According to r²SCAN+rVV10, Tl2CdGeTe4 (No. 121) has an electron density of states mass of 0.61 m_e, an effective density of conduction states at 300 K of 1.2e+19 per cm³, a distance to the next conduction band of 0.86 eV, a hole mass of 0.45 m_e, a hole density of states mass of 0.58 m_e and an effective density of valence states at 300 K of 1.1e+19 per cm³.

According to r2SCAN, CuScSe2 (P2/m) has an electron density of states mass of 0.47 m_e, an effective density of conduction states at 300 K of 8.2e+18 per cm³, a distance to the next conduction band of 0.43 eV, a hole mass of 0.54 m_e, a hole density of states mass of 0.71 m_e and an effective density of valence states at 300 K of 1.5e+19 per cm³.

According to r²SCAN+rVV10, LiTcO4·3H2O (No. 186) has an electron density of states mass of 32 m_e, an effective density of conduction states at 300 K of 4.6e+21 per cm³, a distance to the next conduction band of 0.00 eV, a hole mass of 6.7 m_e, a hole density of states mass of 10 m_e and an effective density of valence states at 300 K of 8.5e+20 per cm³.

At the r²SCAN+rVV10 level, RbK2AsBr6 (No. 146) shows an electron density of states mass of 3.5 m_e, an effective density of conduction states at 300 K of 1.7e+20 per cm³, a distance to the next conduction band of 0.10 eV, a hole mass of 6.4 m_e, a hole density of states mass of 4.8 m_e and an effective density of valence states at 300 K of 2.6e+20 per cm³.

At the r²SCAN+rVV10 level, AuOsBr6 (No. 12) shows an electron density of states mass of 5.3 m_e, an effective density of conduction states at 300 K of 3e+20 per cm³, a distance to the next conduction band of its spin of 0.00 eV, a hole mass of 2.4 m_e, a hole density of states mass of 3.6 m_e and an effective density of valence states at 300 K of 1.7e+20 per cm³.

At the r2SCAN level, YAlTeO6 (No. 163) shows an electron density of states mass of 0.60 m_e, an effective density of conduction states at 300 K of 1.2e+19 per cm³, a distance to the next conduction band of 0.51 eV, a hole mass of 4.1 m_e, a hole density of states mass of 13 m_e and an effective density of valence states at 300 K of 1.2e+21 per cm³.

According to r²SCAN+rVV10, Na2SrI2Br2 (C2/m) has an electron density of states mass of 0.33 m_e, an effective density of conduction states at 300 K of 4.7e+18 per cm³, a distance to the next conduction band of 0.40 eV, a hole mass of 1.4 m_e, a hole density of states mass of 4.0 m_e and an effective density of valence states at 300 K of 2e+20 per cm³.

According to r2SCAN, BaMg2(PO4)2 (No. 147) has an electron density of states mass of 0.54 m_e, an effective density of conduction states at 300 K of 9.8e+18 per cm³, a distance to the next conduction band of 1.76 eV, a hole mass of 13 m_e, a hole density of states mass of 26 m_e and an effective density of valence states at 300 K of 3.2e+21 per cm³.

According to r²SCAN+rVV10, TlPtH2Cl8 (C2/m) has an electron density of states mass of 9.7 m_e, an effective density of conduction states at 300 K of 7.6e+20 per cm³, a distance to the next conduction band of its spin of 0.86 eV, a hole mass of 11 m_e, a hole density of states mass of 7.7 m_e and an effective density of valence states at 300 K of 5.4e+20 per cm³.

At the r²SCAN+rVV10 level, C9H8INO2S (No. 2) shows an electron density of states mass of 5.0 m_e, an effective density of conduction states at 300 K of 2.8e+20 per cm³, a distance to the next conduction band of 0.02 eV, a hole mass of 15 m_e, a hole density of states mass of 8.0 m_e and an effective density of valence states at 300 K of 5.7e+20 per cm³.

According to r2SCAN, RbGaSi3O8 (No. 2) has an electron density of states mass of 0.49 m_e, an effective density of conduction states at 300 K of 8.7e+18 per cm³, a distance to the next conduction band of 2.40 eV, a hole mass of 9.1 m_e, a hole density of states mass of 11 m_e and an effective density of valence states at 300 K of 9.5e+20 per cm³.

At the r²SCAN+rVV10 level, Rb2Se3 (Cmc21) shows an electron density of states mass of 0.83 m_e, an effective density of conduction states at 300 K of 1.9e+19 per cm³, a distance to the next conduction band of 1.06 eV, a hole mass of 2.4 m_e, a hole density of states mass of 4.1 m_e and an effective density of valence states at 300 K of 2.1e+20 per cm³.

At the r2SCAN level, SrInAsO (No. 186) shows an electron density of states mass of 0.16 m_e, an effective density of conduction states at 300 K of 1.5e+18 per cm³, a distance to the next conduction band of 0.41 eV, a hole mass of 0.56 m_e, a hole density of states mass of 1.3 m_e and an effective density of valence states at 300 K of 3.6e+19 per cm³.

According to r²SCAN+U, Mg30NiTiO32 (No. 123) has an electron density of states mass of 11 m_e, an effective density of conduction states at 300 K of 8.9e+20 per cm³, a distance to the next conduction band of its spin of 0.00 eV, a distance to the conduction bottom of the other spin of 0.44 eV, a hole mass of 2.4 m_e and a hole density of states mass of 4.4 m_e.

At the r²SCAN+rVV10 level, K3PuSb2Se6 (No. 12) shows an electron density of states mass of 19 m_e, an effective density of conduction states at 300 K of 2.1e+21 per cm³, a distance to the next conduction band of its spin of 0.00 eV, a hole density of states mass of 21 m_e, an effective density of valence states at 300 K of 2.4e+21 per cm³ and a distance to the next valence band of its spin of 0.12 eV.

At the r2SCAN level, LaPaGe2O8 (No. 119) shows an electron density of states mass of 31 m_e, an effective density of conduction states at 300 K of 4.2e+21 per cm³, a distance to the next conduction band of 0.01 eV, a hole mass of 1.1 m_e, a hole density of states mass of 4.9 m_e and an effective density of valence states at 300 K of 2.7e+20 per cm³.